Simulation summary

compound  space group  method  remark  theoretical electronic band gap [eV]
tetragonal Al4P2I3Br3  I-4  PBE0  -  3.84
Li2TeO4  P4122  r²SCAN+rVV10  -  3.27
orthorhombic GeSi4H2  Cmcm  HSE06 hybrid DFT  -  1.51
tetragonal Ba4Al5SiAsO12  I-4  r2SCAN meta-GGA  -  1.76
MgZnBe2Te4  P21  HSE06 hybrid DFT  -  2.80
CrMnSi2  P21  BEEF-vdW  -  0.00
TlRhGeSeS3  R-3  HSE06 hybrid DFT  -  1.53
Ca7Mg2Te4Se5  Imm2  an optimally tuned hybrid with spin-orbit coupling  -  2.90
rhombohedral Co2RhIr  R3m  r2SCAN meta-GGA  -  0.00
cubic Ba2CaCrO6  Fm-3m  r²SCANh  -  1.46
trigonal Pr2CI2  P-3m1  HSE06 hybrid DFT  4f levels left out  0.90
triclinic VMoO5(OH)  P-1  HSE06 hybrid DFT  -  3.86
rhombohedral NaAcTeSe  R3m  HSE06 hybrid DFT  -  2.62
orthorhombic GeAs2Te4  Pmn2_1  HSE06 hybrid DFT  without spin-orbit coupling  0.13
Cu2GaBS4  I-4  r²SCANh  -  2.91
As4Se3  Pnma  HSE06 hybrid DFT  -  2.03
CdRh2Se4  Fd-3m  HSE06 hybrid DFT  -  1.30
monoclinic Ti2BC  P2_1/m  r2SCAN meta-GGA  -  0.00
tetragonal LiCuAl2S4  I-4  r2SCAN meta-GGA  -  2.72
CoAsTe  P213  r2SCAN meta-GGA  -  0.58
Mg16ReAs7N24  Pm  DD-r²SCANH with spin-orbit coupling  -  2.76
orthorhombic PbSc2O4  Pnma  HSE06 hybrid DFT  -  3.56
hexagonal LaTa3Se6  P6_3/mcm  r²SCAN+rVV10  -  0.52
SeO2  I4/m  G0W0 with spin-orbit coupling  -  6.46